DFT (PBE) predicts that the (010) surface of LiLa2RuO6 in P21/c (11.6 Å film) (remark: not the ground state) has a valence band maximum below the vacuum level of 5.02 eV.
DFT (PBEsol) predicts that the (0001) facet of GaAlO$_{3}$ in R$\bar{3}$ (13.4 Å thick) has a valence band maximum below the vacuum level of 6.54 eV.
DFT (r2SCAN) gives the (110) facet of zinc-blende AlN (9.3 Å thick) a valence band maximum below the vacuum level of 5.84 eV. Experiment gives AlN (P63mc) an ionisation energy of 9.5 eV (air-exposed epitaxial film, unchanged after sputter and anneal, synchrotron ARUPS).
DFT (PBEsol) predicts that the (10$\bar{1}$0) facet of ordered CuIn$_{0.5}$Ga$_{0.5}$O$_{2}$ in P$\bar{3}$m1 (5.4 Å thick) has a valence band maximum below the vacuum level of 5.15 eV.
DFT (PBEsol) predicts that the (100) surface of Ag2CeYSe4 in C2/m (12.3 Å film) has a valence band maximum below the vacuum level of 3.82 eV.
HSE03 gives the (110) facet of LaLuN$_{2}$ in P4/mmm (12.4 Å thick) (remark: doubtful: the k-points may have missed a band edge, or a crossing of bands) a valence band maximum below the vacuum level of 2.72 eV.
HSE06@PBE gives a two-dimensional crystal of SbBiSeTe$_{2}$ in R3m (3 layers thick) (remark: doubtful) a valence band maximum below the vacuum level of 4.82 eV.
HSE06@PBE predicts that the (11$\bar{2}$0) facet of ordered CdSe$_{0.5}$Te$_{0.5}$ in P3m1 (6.8 Å thick) has a valence band maximum below the vacuum level of 6.10 eV.
HSE06@PBE predicts that the (110) surface of zinc-blende SnC in F-43m (7.1 Å film, hydrogen-capped) has a valence band maximum below the vacuum level of 5.03 eV.
DFT (PBE) predicts that the (11$\bar{2}$0) facet of BP in R$\bar{3}$m (9.7 Å thick) has a valence band maximum below the vacuum level of 5.32 eV.
DFT (r2SCAN) predicts that a thin (100)-oriented layer of PdPtS$_{2}$ (~9 Å slab cut parallel to the {101} planes of the tetragonal parent structure) has a valence band maximum below the vacuum level of 5.61 eV.
DFT (PBE) gives the (010) facet of Ta$_{2}$O$_{5}$ in Cmmm (13.0 Å thick) a valence band maximum below the vacuum level of 5.57 eV.